crystal & space group & case & method & remark & result \\
\hline
wet-chemical Ge-Si bond oxidation in SiGe (GeH(OH)₂-SiH₃ cluster) by aqueous H₂O₂ containing HCl & - & 3 further explicit waters, etchant at 1 mol/L, its parts already together, multistep oxidation & ωB97M-V/C-PCM//B3LYP-D4 & this method missed its lab check; no saddle was found, so a constrained structure stands in for it & ΔG of TS2 vs. separated reactants (Ge–Si cleavage, 25 °C) 45.6 kJ/mol \\
B2H6 adsorbed on hydroxylated wurtzite ZnO(0001), with 5.6 bridging OH per nm² & - & coverage 0.92 per nm², intact & ωB97M-V//r2SCAN+rVV10 & not checked against measurements; the slab has an unscreened polarization field; at best metastable, as a reacted form is lower in r2SCAN+rVV10 & E_ads (negative for stable adsorption) -0.41 eV \\
diffusion of the substitutional S–Al-vacancy pair along the Σ3 (112)[11̄0] STGB of CsCl-type NiAl & - & - & PBEsol & not checked against measurements; may depend on the cell's width; the defect's lowest form includes an antisite, and might come apart; a path might leave an antisite behind; a lower path may exist & E_m along [11̄0] 2.06 eV; E_m along [111̄] 2.19 eV; lowest-direction migration energy relative to bulk -0.12 eV; migration barrier in the easiest direction minus the bulk's, plus the segregation energy -0.81 eV \\
an O vacancy with added NH near the interface of amorphous SiO2 on amorphous InGaZnO4 & - & 2.2 Å into the amorphous InGaZnO4 from interface 1 & HSE06 & one site in one model; a lower structure may be missing; the passivant doesn't stay bonded at the defect; a nearby site is lower; a lower state of another sort isn't counted; includes a wider rearrangement of the stack; an unsure charge correction; not checked against measurements & passivation energy relative to N₂ and H₂ molecular reservoirs (negative = exothermic), E_F at midgap of amorphous InGaZnO₄ -0.37 eV; ΔE for passivation by NH₃ with H₂ released, negative if exothermic, E_F at mid-gap of a-InGaZnO₄ 0.74 eV \\
amorphous mixed oxide of indium, gallium and zinc in the atomic proportions 2:1:3 & - & Zn atom (bonded to 5 O; 2.41 Å from the defect) at interstitial H (charge -1; as a hydroxyl; nearest metals Zn at 2.3 Å, Zn at 2.4 Å, Ga at 2.7 Å, Zn at 2.9 Å and Ga at 3.0 Å) & HSE06 on r2SCAN geometries & such values missed their lab check; a learned potential made the glass; it may ionize in a larger cell; metals trap two of the electrons, and in HSE06 such forms are almost never as stable as charge +1 & ⁶⁷Zn NQCC (C_Q) 24.0 MHz \\
amorphous mixed oxide of indium, gallium and zinc in the atomic proportions 1:3:2 & - & Ga atom (bonded to 4 O; 2.94 Å from the defect) at interstitial H (charge +1; as a hydroxyl; nearest metals Zn at 2.3 Å, In at 2.6 Å, Ga at 2.8 Å, Zn at 2.9 Å and Ga at 2.9 Å) & LAK on r2SCAN geometries & such values missed their lab check; a learned potential made the glass; includes a lasting rearrangement of the glass; the sign means little, as η is near 1 & ⁷¹Ga quadrupolar coupling constant C_Q 11.1 MHz \\
α-cristobalite SiO₂(101) at a hydroxyl coverage of 4.9 nm⁻² (one OH per silanol Si) & - & reaction O-H* + Ta(NtBu)(NEtMe)3 → O-Ta(NtBu)(NEtMe)2* + HNEtMe (first ligand exchange), 1.63 nm² cell & RPBE//r2SCAN+rVV10 & r2SCAN+rVV10 missed its lab check on barriers; no saddle was found; the barrier from the intact adsorbed state is unknown & overall E_a (max. rise from any state to a later state, incl. desorption) 0.17 eV \\
β-Ga₂O₃ & - & lithium at an interstitial site neighboring beryllium on the gallium site, charge +1, spin 1/2, on the Ga site with 4 O at a mean 1.84 Å, about Cs symmetry, nucleus: O with 1 Be at 1.56 Å and 2 Ga at 1.83 to 1.94 Å, 2.93 Å from the atom with the most spin, mean of 2 alike & r2SCAN on HSE06 geometries & in a test radical the isotropic part was over 25% off the all-electron value & isotropic part of the ¹⁷O hyperfine tensor -5.73 MHz; ¹⁷O anisotropic hfi parameter (A∥ − a)/2 -7.67 MHz \\
individual Ti adatom on Ir(111) at +3% (tensile) in-plane biaxial strain & - & - & r2SCAN+rVV10 & not checked against measurements; the program warned about an electronic state & hopping barrier along the easiest diffusion direction 0.459 eV \\
rutile SnO₂ & - & tin monovacancy neighboring niobium on the tin site, charge -2, spin 1/2, about C1 symmetry, nucleus: Sn with 6 O at 2.04 to 2.08 Å, 3.98 Å from the atom with the most spin & HSE06 & - & spin density integrated over the atom's Voronoi cell 0.000 electrons; p-projected spin magnetization within the atom's PAW sphere -0.001 electrons \\
reaction [Ce(C₃H₃O₄)(OH)(H₂O)₆]²⁺ ⇌ [Ce(C₃H₂O₄)(OH)(H₂O)₄]⁺ + 2 H₂O + H⁺ in aqueous solution & - & ligand, in any protonation state: malonate & ωB97M-V/SMD//B3LYP-D4 with 12 explicit outer waters & this method missed its lab check; the method's mean absolute error on like measurements is 1.6 log units & pKa value at 25 °C 3.1; Δ_rG° at 25 °C 17.6 kJ/mol \\
ZrHfO₄ & Pc & zirconium–oxygen divacancy, on the O site with 1 Hf + 2 Zr neighbours at a mean 2.11 Å, net spin 1 μB at charge +1 and 0 μB at charge 0, in a metastable form at charge +1 & HISS & such values missed their lab check & vertical photoluminescence energy for electron capture at charge +1 3.46 eV; Franck-Condon photoionization energy for electron release from charge 0 6.44 eV \\